| Formula | Case | Method | Remark | Result |
|---|---|---|---|---|
| Ru(0001) fully covered with fcc-site H | intact adsorbed CF2, coverage 0.99 per nm² | r²SCAN on r²SCAN+rVV10 geometries | at best metastable, as a reacted form is lower; a bond of the surface opens | work function with the adsorbate 5.20 eV |
| aminated monoclinic HfO2(001), with 3.8 bridging NH2 and 3.8 bridging OH per nm², then modified (added HCl: 5.7 per nm²) | recoil ejection of Cl from the surface, kick along the outward normal to the Cl atom, which has no covalent bonds to the surface and lies 0.08 Å below the highest atom, 1.06 nm² cell at 0 K | r²SCAN molecular dynamics | not checked against measurements; may be off, as the trajectory didn't conserve energy well | outward kinetic energy left to the ClH(NH3) once it has escaped (estimated after a recoil of 1.248 eV) 0.07 eV |
| alpha-quartz silicon dioxide | pair made of an arsenic atom occupying a silicon lattice site and a silicon vacancy defect, in its lowest form at each charge | HSE06 | depends on the cell's size; not checked against measurements | relaxation volume (charge 0) -18.1 Å³ |
| the reactant complex of the gas-phase ligand exchange Nb(CH3)Cl4 + Al(CH3)3 → Nb(CH3)2Cl3 + Al(CH3)2Cl | singlet | ωB97X-D3(BJ) | - | Al-Cl distance (bond that the reaction forms) 2.61 Å; Al-Cl Mayer bond order (bond that the reaction forms) 0.25 |